compound & symmetry & system & method & remark & result \\
\hline
Cu$_5$In & C2/m & (001) biaxial strain, ε$_∥$ = +3%, ε$_⊥$ = 0 & HSE & - & density of states within about 0.2 eV of the Fermi energy 0.249 states/eV per atom; strain energy per atom 17.79 meV/atom; average in-plane stress (tensile positive) 6.444 GPa \\
Ni3C & R-3c & +2% biaxial strain in the (10-10) plane & LDA & - & density of states within about 0.2 eV of the Fermi energy 0.649 states/eV per atom; strain energy per atom 6.250 meV/atom; average in-plane stress (tensile positive) 5.479 GPa \\
BaCuP & P63/mmc & - & EV93 & - & density of states within about 0.2 eV of the Fermi energy 0.117 states/eV per atom \\
Ru$_3$Co$_2$Al$_5$ & P4/mmm & - & optB88-vdW & doubtful: the k-mesh, or the interpolation on it, may be too coarse & density of states within about 0.2 eV of the Fermi energy 0.667 states/eV per atom \\
BaSrAuGe & R3m & - & HISS & - & density of states within about 0.2 eV of the Fermi energy 0.591 states/eV per atom; mean Fermi velocity ⟨v$_F$⟩ 3.507 10⁵ m/s \\
NbNiCu & I4mm & - & r²SCAN & - & density of states within about 0.2 eV of the Fermi energy 0.454 states/eV per atom; mean Fermi velocity ⟨v$_F$⟩ 2.210 10⁵ m/s \\
Ta2TiV2N5 & P3m1 & - & WC & - & density of states within about 0.2 eV of the Fermi energy 0.325 states/eV per atom \\
tin ditelluride & P$\bar{3}$m1 & - & AM05 & - & density of states within about 0.2 eV of the Fermi energy 0.575 states/eV per atom \\
YAgSn & F$\bar{4}$3m & - & r²SCAN & - & density of states within about 0.2 eV of the Fermi energy 0.108 states/eV per atom \\
W$_3$Fe$_5$ & P4/mmm & under 4.5 GPa & LDA & - & density of states within about 0.2 eV of the Fermi energy 1.045 states/eV per atom; degree of spin polarisation around E$_F$ -7.21 %; highest spin magnetic moment among all atomic sites 1.695 Bohr magnetons \\
NbTiGeSi3 & C2 & - & HSE & - & density of states within about 0.2 eV of the Fermi energy 0.189 states/eV per atom \\
SrYAl$_4$ & F$\bar{4}$3m & ε$_{biax}$ = -0.5% in the (110) plane & r²SCAN & - & density of states within about 0.2 eV of the Fermi energy 0.540 states/eV per atom; strain energy per atom 0.474 meV/atom; average in-plane stress (tensile positive) -0.749 GPa \\